[LDA] orthorhombic ordered BaSi1.5Ge0.5 (space group Imm2, No. 44) (remark: doubtful: it includes the strain energy of another functional's geometry): formation energy referenced to the P6/mmm phases of BaSi2 and BaGe2 = 15.01 meV per atom
[RPA@r2SCAN] orthorhombic BaSiGe (space group Amm2, No. 38) (remark: doubtful: it includes the strain energy of another functional's geometry): formation energy referenced to the P6/mmm phases of BaSi2 and BaGe2 = 17.95 meV per atom